1. hydroxylated monoclinic HfO2(-111), with 2.3 terminal OH and 2.3 bridging OH per nm², surface Hf atom (bonded to 7 O; 1.6 Å below the adsorbate-free surface's top heavy atom) beside reacted SiMe3Cl (split into C3H9Si (on O) and Cl (on Hf)), coverage 0.76 per nm²: r2SCAN+rVV10 (remark: other products may be lower) d_min(Hf–O) 2.05 Å, length of the longest hafnium–oxygen bond 2.27 Å